crystal, symmetry, system, functional, computed band gap [eV], expt.
Cs₃RbSe₆, Cm, -, HSE06@PBE, 1.40, -
GaAl4As3Sb2, R3m, "(11-20) surface, 4.2 Å film", DFT (PBEsol), 1.55, -
O₂Zr, P4₂/nmc, -, MS2, 4.40, band gap 5.8 eV (tetragonal)
periclase (MgO), -, "(001)-oriented surface, t_film = 8.3 Å", DFT (PBE), 3.68, bulk MgO (Fm-3m): band gap 7.8 eV (direct)